DFT results

When monoclinic SrMgPO₄F (C2/c) is calculated with DFT-PBEsol (remark: without LO-TO splitting), the highest zone-center phonon is 1027 cm⁻¹.

We ran r2SCAN+D3(BJ) on ideal beta-cristobalite GaPO₄ (remark: without LO-TO splitting) and found that its highest zone-center phonon is 1196 cm⁻¹.

When tetragonal hafnium zirconium germanide (HfZrGe) (P4/nmm) is calculated with MACE-MPA-0 (machine-learned potential) (remark: without LO-TO splitting), the highest zone-center phonon is 186 cm⁻¹.

When orthorhombic B₅N₃PAs (Imm2) is calculated with DFT-r2SCAN (remark: without LO-TO splitting), the highest zone-center phonon is 1038 cm⁻¹.

When tetragonal intermetallic CaLaCeZn (I4/mmm) is calculated with PET-OMat-S (machine-learned potential) (remark: without LO-TO splitting), the highest zone-center phonon is 153 cm⁻¹.

We ran DFT-r2SCAN on tetragonal Na₂GeN₂ (I4/mmm) (remark: without LO-TO splitting) and found that its highest zone-center phonon is 979 cm⁻¹.

When orthorhombic iron arsenide (FeAs₂) (Pnnm) is calculated with PET-OMAD-S (machine-learned potential) (remark: without LO-TO splitting), the highest zone-center phonon is 325 cm⁻¹.

We ran r2SCAN+D3(BJ) on monoclinic AlClBrI (P2₁/m) (remark: without LO-TO splitting) and found that its highest zone-center phonon is 551 cm⁻¹.

When cubic intermetallic Hf₂MoCu (Fm3̄m) is calculated with PET-OMAD-S (machine-learned potential) (remark: without LO-TO splitting), the highest zone-center phonon is 178 cm⁻¹.

When trigonal hafnium platinum sulfide (HfPt₃S₈) (P3̄m1) is calculated with rVV10 (remark: without LO-TO splitting), the highest zone-center phonon is 322 cm⁻¹.

When tetragonal rhodium iridium antimonide (Rh₂IrSb) (I4/mmm) (same cell size and shape as Rh₂CoSb) is calculated with DFT-HSE06 (remark: doubtful: the k-mesh, or the interpolation on it, may be too coarse; without LO-TO splitting), the highest zone-center phonon is 199 cm⁻¹.

We ran DFT-r2SCAN on hexagonal intermetallic Mo₂Co₃Cu (P6̄m2) (remark: without LO-TO splitting) and found that its highest zone-center phonon is 270 cm⁻¹.

We ran HISS on tetragonal intermetallic AlAg₂ (I4/mmm) (remark: without LO-TO splitting) and found that its highest zone-center phonon is 210 cm⁻¹.

We ran DFT-HSE06 on tetragonal lead mercury zinc telluride (PbHg₂ZnTe₄) (P4̄m2) (remark: without LO-TO splitting) and found that its highest zone-center phonon is 168 cm⁻¹.

When MgLu3Y2 (P4/mmm) is calculated with vdW-DF2 (remark: without LO-TO splitting), the highest zone-center phonon is 194 cm⁻¹.

When tetragonal HfZr₂SiO₈ (P4̄2m) is calculated with MACE-MPA-0 (machine-learned potential) (remark: without LO-TO splitting), the highest zone-center phonon is 766 cm⁻¹.

When HfTiRu2 (Fm-3m) (-1.2% biaxial strain in the (001) plane) is calculated with DFT-PBEsol (remark: without LO-TO splitting), the highest zone-center phonon is 248 cm⁻¹.

We ran HISS on Ti2Ni3Al (P4/mmm) (remark: without LO-TO splitting) and found that its highest zone-center phonon is 313 cm⁻¹.

We ran PBE0 on K2NiF4-type Ca2SiO4 (I4/mmm) (+2% biaxial strain in the (100) plane, other dimensions held) (remark: without LO-TO splitting) and found that its highest zone-center phonon is 729 cm⁻¹.

When tetragonal HgZn₄STe₄ (I4̄) is calculated with DFT-PBEsol (remark: without LO-TO splitting), the highest zone-center phonon is 283 cm⁻¹.

When cubic intermetallic RhPdCuAl (F4̄3m) (at 12 GPa) is calculated with DFT-r2SCAN (remark: without LO-TO splitting), the highest zone-center phonon is 319 cm⁻¹.

When trigonal TaMo₃Se₇Te (P3m1) is calculated with HSE06+D3(BJ) (remark: without LO-TO splitting), the highest zone-center phonon is 368 cm⁻¹.

When orthorhombic sodium lithium fluoride (NaLi₂F₃) (Immm) is calculated with DFT-PBEsol (remark: without LO-TO splitting), the highest zone-center phonon is 506 cm⁻¹.

We ran DFT (LDA) on Ni5Al3 (Cmmm) (remark: without LO-TO splitting) and found that its highest zone-center phonon is 416 cm⁻¹.